Calculated properties

crystal  symmetry  system  theory  calculated band gap [eV]  measured
RuCo<sub>2</sub>Cu intermetallic  Cm  -  r2SCAN  0.00  -
RuCo<sub>3</sub>Ge<sub>2</sub>Si<sub>2</sub>  Cm  ε<sub>biax</sub> = -1% in the (001) plane  PBEsol  0.00  -
ordered PdSe<sub>1.5</sub>S<sub>0.5</sub>  P2<sub>1</sub>  ε<sub>biax</sub> = +0.75% in the (001) plane  rev-vdW-DF2  0.00  -
CaZrGa<sub>2</sub>Pb<sub>2</sub> intermetallic  Amm2  -  PBEsol  0.00  -
SiC  P3m1  ε<sub>biax</sub> = +1.5% in the (0001) plane  PBE0@PBE  3.24  unstrained SiC (6H, P63mc): band gap = 2.9 eV (300 K, indirect)
MoS<sub>2</sub> (molybdenum sulfide)  -  2D slab, isotropic in-plane strain of +1.2%  HSE06@PBE  1.88  -
tetragonal WO<sub>3</sub>  P4/ncc  -  HSE06@PBE  2.39  WO3 (monoclinic, P21/c): band gap = 2.8 eV
ScIn2GaN4  P3m1  +2.4% biaxial strain in the (0001) plane  GW (G₀W₀@PBEsol)  1.30  -